Computed values

Calculations on orthorhombic TaMoRuPt intermetallic (Pmmm) with HSE (remark: doubtful: it includes the strain energy of another functional's geometry) yield a formation energy of -0.4 eV/atom.
Calculations on rhombohedral Ga7P2As2Sb3 (R3m) with GGA-PBEsol yield a formation energy of -0.2 eV/atom.
With SevenNet-0 (machine-learned potential), we obtain for cubic titanium copper silicide (TiCu2Si) (F-43m) a formation energy of -0.2 eV/atom.
Calculations on Sn4SiGe3 (R3m) with MS0 yield a formation energy of 0.1 eV/atom.
Calculations on InBiCl6 (P312) with vdW-DF yield a formation energy of -1.4 eV/atom.
Calculations on triclinic CaWSeO3 (P1) with WC (remark: doubtful: it includes the strain energy of another functional's geometry) yield a formation energy of -2.1 eV/atom.
With GGA-PBEsol, we obtain for trigonal cesium zinc gallium fluoride (CsZnGaF6) (P312) a formation energy of -2.6 eV/atom.
Calculations on CuAgBi (P63mc) with MS2 (remark: doubtful: it includes the strain energy of another functional's geometry) yield a formation energy of 0.2 eV/atom.